HSE06-D3(BJ)//r2SCAN+rVV10 predicts that the reaction NH3(g) → NH2* + H* (dissociative adsorption; NH2 goes to the Ga atom and H to the P atom) at two bonded surface atoms (bare Ga and bare P) on clean GaP(110) surface (1.25 nm² supercell) (remark: not checked against measurements) has a reactant adsorption energy (negative if bound) of -1.47 eV and a reaction energy ΔE (separated reactants → product) of -0.51 eV.

rev-vdW-DF2//r2SCAN+rVV10 predicts that the etch step (*N)(*O)2Si(NH2) + HF(g) → (*N)(*O)2SiF + NH3(g) (HF replacing NH2) on amorphous Si2N2O with 1.7 NH2, 3.4 OH and 3.4 NH per nm² (at the Si that starts bonded to O at 1.63, O at 1.64, N at 1.71 and N at 1.72 Å, whose 1.71 Å bond breaks, 1.18 nm² cell) (remark: not checked against measurements; one patch of a glass that a learned potential made; one site of one small amorphous model; the surface is metastable, as it has a lower form) has a reactant adsorption energy (negative if bound) of -0.94 eV.

r2SCAN+rVV10 predicts that the reaction O-Ge(OMe)3* + H2O → O-Ge(OH)(OMe)2* + MeOH (co-reactant's ligand exchange; following O-H* + Ge(OMe)4 → O-Ge(OMe)3* + MeOH; the grafted Ge is bonded to one O of the surface) on α-cristobalite SiO2(101) with 4.9 single silanols per nm² (1.63 nm² cell) (remark: not checked against measurements) has a reactant adsorption energy (negative if bound) of -0.78 eV, a reaction energy with reactants and products at infinite separation of 0.13 eV, a ΔE_rxn (separated reactants → separated products, best site found) of 0.04 eV, a ΔE (separated reactants → adsorbed products, before desorption) of -0.67 eV and a ΔE for desorption of the volatile product of 0.80 eV.

HSE06-D3(BJ)//r2SCAN+rVV10 gives the reaction Ge-H* + AlCl3 → Ge-Cl* + AlHCl2 (ligand's swap with surface hydrogen) on Ge(100)-(2×1), with one H on each dimer atom (1.28 nm² cell) (remark: not checked against measurements) an adsorption energy before reaction (negative if bound) of -1.05 eV, an energy of the separated products relative to the separated reactants of 0.65 eV, a reaction energy ΔE, separated reactants → adsorbed products (before desorption) of -0.59 eV and an energy cost of desorbing the gaseous product from the surface of 1.24 eV.

r2SCAN+rVV10 predicts that the etch step CH3Cl(g) → CH3 (on 1 Ru) + Cl (on 1 Ru) (CH3Cl breaking its C-Cl bond) on bare RuO2(110) surface (1.18 nm² surface cell) (remark: not checked against measurements; r2SCAN+rVV10's magnetism here may be an artefact) has an adsorption energy before reaction (negative if bound) of -1.11 eV and a reaction energy relative to the separated reactants of -1.00 eV.

rev-vdW-DF2//r2SCAN+rVV10 predicts that the reaction Sb(CH3)3(g) → Sb(CH3)2* + CH3* (dissociative adsorption; Sb(CH3)2 goes to the Si rest atom and CH3 to the Si adatom) at an adatom and the nearest rest atom (bare Si and bare Si) on clean Si(111)-2×2 with adatoms (1.54 nm² cell) (remark: not checked against measurements; the path was followed in a higher electronic state; the surface has already gained unpaired spins) has an adsorption energy before reaction (negative if bound) of -0.88 eV.

rev-vdW-DF2//r2SCAN+rVV10 gives the ligand transfer F* + Zn(CH3)2 → CH3* + ZnF(CH3), which hands CH3 to a top Al atom (originally bonded to 2 O and 2 F) on fluorine-passivated α-Al2O3(0001) with 10.2 fluorine atoms per nm² (1.37 nm² surface cell) (remark: not checked against measurements; the starting site has a lower form) an adsorption energy before reaction (negative if bound) of -0.44 eV, a ΔE (separated reactants → separated products) of 0.49 eV, a reaction energy before product desorption, relative to the separated reactants of -0.39 eV and a desorption energy of the gaseous reaction product of 0.88 eV.

r2SCAN+rVV10 gives the reaction O-H* + Ti(NMe2)4 → O-Ti(NMe2)3* + HNMe2 (first ligand exchange) on Si0.5Ge0.5(100), with OH on each dimer's Si and H on its Ge, on alternate sides of the row (1.22 nm² cell) (remark: not checked against measurements; one random arrangement of the alloy) an adsorption energy before reaction (negative if bound) of -0.95 eV, an energy of the separated products relative to the separated reactants of -1.46 eV, a reaction energy ΔE, separated reactants → adsorbed products (before desorption) of -1.79 eV and an energy cost of desorbing the gaseous product from the surface of 0.33 eV.

HSE06-D3(BJ)//r2SCAN+rVV10 predicts that the etch step HF(g) → F (on 1 Zr) + H (on 1 O) (HF splitting its H-F bond, starting over Zr and O) on hydroxylated (001) surface of monoclinic ZrO2, with bridging OH at 7.5 nm⁻² (1.07 nm² surface cell) (remark: not checked against measurements) has a reactant adsorption energy (negative if bound) of -0.67 eV and a product energy relative to the separated reactants of -1.45 eV.

HSE06-D3(BJ)//r2SCAN+rVV10 gives the etch step *Ga + *NH2 + HF(g) → *Ga-F + NH3(g) (HF turning NH2 into NH3; once the site has reacted with 1 HF) on (10-10) face of GaN with one F adsorbed on each topmost Ga site and one H on each topmost N site (0.99 nm² surface cell) (remark: not checked against measurements) a reactant adsorption energy (negative if bound) of -0.57 eV, a ΔE_rxn with reactants and products at infinite separation of 0.21 eV, a reaction energy ΔE at the most favourable site found (isolated reactants to isolated products) of -0.24 eV and an energy of the adsorbed products relative to the separated reactants of -0.50 eV.

r2SCAN+rVV10 gives the reaction AlHMe2 → AlMe2* + H* (dissociative adsorption) on pristine Cu(111) surface (0.88 nm² surface cell) (remark: not checked against measurements) an adsorption energy before reaction (negative if bound) of -1.75 eV and a reaction energy from separated reactants to product of -1.87 eV.

rev-vdW-DF2//r2SCAN+rVV10 gives the etch step *AsH + HCl(g) → Cl (on 1 In) + *AsH-H (HCl splitting its H-Cl bond; once the site has reacted with 1 HCl) on bare (110) surface of In0.5Ga0.5As (1.46 nm² surface cell) (remark: not checked against measurements; the alloy is an ordered stand-in) a reactant adsorption energy (negative if bound) of -0.70 eV and a product energy relative to the separated reactants of -0.39 eV.